At the B3LYP level, Zn12Cd11BO23N (R3) shows an average volume per atom of 14 Å^3/atom.

According to r2SCAN+rVV10, Cu6Te3S (P222) has an average volume per atom of 18 Å^3/atom.